## Ag1 Al3 Y4, thin film exposing the (110) face, about 10 Å thick, with In for the outermost Al
PBEsol results
mean nearest-neighbour (NN) spacing: 3.036 Å
geometric thickness (center to center of the outermost atoms): 7.941 Å
substituent–host nearest-neighbor distance in the film: 3.084 Å

## Mo1 S2 Ta1 Te2 (Pm, #6), two-dimensional crystal, 3 layers
r²SCAN+rVV10 results
mean nearest-neighbour (NN) spacing: 2.528 Å
geometric thickness (center to center of the outermost atoms): 16.92 Å
average interlayer spacing: 6.780 Å

## (101)-oriented Bi2 Co1 Ti4 surface (I4/mcm, #140), 8.7 Å film
PBEsol results
mean nearest-neighbour (NN) spacing: 2.506 Å
slab thickness between the outermost nuclei: 7.696 Å
shortest interatomic distance d$_{min}$: 2.208 Å

## (111)-oriented L12 titanium trialuminide surface (Pm$\bar{3}$m, #221), 9.1 Å film
r2SCAN results
mean nearest-neighbour (NN) spacing: 2.725 Å
slab thickness between the outermost nuclei: 7.198 Å
shortest interatomic distance d$_{min}$: 2.675 Å

## (001)-oriented Ir2 Y5 surface (C2/c, #15), 10.6 Å film
r2SCAN results
mean nearest-neighbour (NN) spacing: 2.738 Å
slab thickness between the outermost nuclei: 9.257 Å
shortest interatomic distance d$_{min}$: 2.617 Å

## (001)-oriented CrB-type manganese monoboride surface, 8.8 Å film
r2SCAN results
mean nearest-neighbour (NN) spacing: 1.960 Å
slab thickness between the outermost nuclei: 7.410 Å
shortest interatomic distance d$_{min}$: 1.759 Å

## Co1 I1 S1 (C2/m, #12), two-dimensional crystal, 2 layers
r²SCAN+rVV10 results
mean nearest-neighbour (NN) spacing: 2.333 Å
geometric thickness (center to center of the outermost atoms): 9.213 Å
average interlayer spacing: 6.113 Å

## (0001)-oriented As8 Ir1 Pd3 surface (R$\bar{3}$, #148), 3.5 Å film
r2SCAN results
mean nearest-neighbour (NN) spacing: 2.538 Å
slab thickness between the outermost nuclei: 1.608 Å
shortest interatomic distance d$_{min}$: 2.511 Å

## (001)-oriented In2 Ir1 O6 surface (P4$_{2}$/mnm, #136), 9.8 Å film
r2SCAN results
mean nearest-neighbour (NN) spacing: 1.963 Å
slab thickness between the outermost nuclei: 7.877 Å
shortest interatomic distance d$_{min}$: 1.911 Å

## (001)-oriented Ag7 Al3 surface (P$\bar{1}$, #2), 14.0 Å film
PBEsol results
mean nearest-neighbour (NN) spacing: 2.726 Å
slab thickness between the outermost nuclei: 12.53 Å
shortest interatomic distance d$_{min}$: 2.684 Å

## Cu1 O6 Ta1 V1 (P1, #1)
PBEsol results
remark: not the ground state
mean nearest-neighbour (NN) spacing: 1.809 Å
a-axis length: 3.763 Å
unit cell dimension b: 4.987 Å
c: 6.342 Å
average distance from V to its 5 nearest neighbors: 1.862 Å
average distance from Ta to its 5 nearest neighbors: 1.950 Å

## (110)-oriented Br6 Cs2 Na1 Ti1 surface (Fm$\bar{3}$m, #225), 7.7 Å film
r2SCAN results
mean nearest-neighbour (NN) spacing: 2.842 Å
slab thickness between the outermost nuclei: 7.350 Å
shortest interatomic distance d$_{min}$: 2.486 Å

## (11$\bar{2}$0)-oriented ordered In$_{0.75}$Al$_{0.25}$Sb surface (P3m1, #156), 6.8 Å film
HSE06 results
mean nearest-neighbour (NN) spacing: 2.756 Å
slab thickness between the outermost nuclei: 5.156 Å
shortest interatomic distance d$_{min}$: 2.633 Å

## (110)-oriented ordered Mg$_{0.5}$Zn$_{0.5}$Se surface (I$\bar{4}$2d, #122), 6.2 Å film
HSE06 results
mean nearest-neighbour (NN) spacing: 2.436 Å
slab thickness between the outermost nuclei: 4.458 Å
shortest interatomic distance d$_{min}$: 2.378 Å

## (110)-oriented Al2 Cu1 Pt3 surface (P4/mmm, #123), 6.0 Å film
r2SCAN results
mean nearest-neighbour (NN) spacing: 2.533 Å
slab thickness between the outermost nuclei: 4.407 Å
shortest interatomic distance d$_{min}$: 2.459 Å

## Cs2VF4 (I4/mmm), (100) surface, 10.6 Å film
HSE06 results
remark: not the ground state
mean nearest-neighbour (NN) spacing: 2.351 Å
slab thickness between the outermost nuclei: 8.556 Å
shortest interatomic distance d$_{min}$: 2.060 Å

## ordered In$_{0.75}$Ga$_{0.25}$Se$_{0.5}$S$_{0.5}$ (Pm, #6), two-dimensional crystal, 2 layers
r²SCAN+D3(BJ) results
mean nearest-neighbour (NN) spacing: 2.492 Å
geometric thickness (center to center of the outermost atoms): 13.55 Å
average interlayer spacing: 8.248 Å

## (110)-oriented Ba2 Sn1 Zn1 surface (Fm$\bar{3}$m, #225), 8.7 Å film
PBEsol results
mean nearest-neighbour (NN) spacing: 3.477 Å
slab thickness between the outermost nuclei: 5.743 Å
shortest interatomic distance d$_{min}$: 3.409 Å

## Cd1 Ce2 Pd2, thin film exposing the (100) face, about 12 Å thick, with La for the outermost Ce
PBEsol results
mean nearest-neighbour (NN) spacing: 2.860 Å
geometric thickness (center to center of the outermost atoms): 10.22 Å
substituent–host nearest-neighbor distance in the film: 2.924 Å

## (10$\bar{1}$0)-oriented MAX-phase Hf$_{2}$AlC surface, 11.2 Å film
r2SCAN results
mean nearest-neighbour (NN) spacing: 2.380 Å
slab thickness between the outermost nuclei: 9.807 Å
shortest interatomic distance d$_{min}$: 2.186 Å

## MgNi4Ga3 (R-3m), (10-10) surface, 3.6 Å film
r2SCAN results
mean nearest-neighbour (NN) spacing: 2.364 Å
slab thickness between the outermost nuclei: 3.402 Å
shortest interatomic distance d$_{min}$: 2.278 Å

## Al2 Mg1 Pt4 Y1, thin film exposing the (11$\bar{2}$0) face, about 9 Å thick (on the ordered crystal's own axes), with Li for the outermost Mg
PBEsol results
mean nearest-neighbour (NN) spacing: 2.568 Å
geometric thickness (center to center of the outermost atoms): 7.362 Å
substituent–host nearest-neighbor distance in the film: 2.516 Å

## (010)-oriented O4 W1 Y1 surface (Cmmm, #65), 3.4 Å film
r2SCAN results
mean nearest-neighbour (NN) spacing: 2.029 Å
slab thickness between the outermost nuclei: 2.316 Å
shortest interatomic distance d$_{min}$: 1.992 Å

## Ag1 Mg6 Pt5, thin film exposing the (001) face, about 14 Å thick ({101} on the underlying tetragonal axes), with In for the outermost Mg
PBEsol results
mean nearest-neighbour (NN) spacing: 2.713 Å
geometric thickness (center to center of the outermost atoms): 12.01 Å
substituent–host nearest-neighbor distance in the film: 2.767 Å